Simulation summary

With r2SCAN+rVV10, we obtain for the reaction Si-H + H2 → Si-H + H2 of one molecule with one Si-H bond in silicon-rich amorphous SiN:H network in which H makes up 13% of the atoms (Si52N56H16 cell) (at one 1.48 Å bond picked as typical, with the attacked Si bonded to 1 H and 3 N, and the leaving H to 1 Si, with the molecule beside it, before it reacts) (remark: the glass is a bond-switching model) a Si–H distance for the scissile bond (attacked to departing atom) of 1.48 Å, a Si–H distance (attacked atom to the molecule's attacking atom) of 3.94 Å, an interatomic distance between the reacting molecule's attacking H and the migrating H of 0.75 Å and a leaving-H to transferred-H distance of 2.55 Å.